Simulation summary

LDA gives LiBr (space group Pm-3m) an energy relative to the rocksalt structure of 275.6 meV/atom.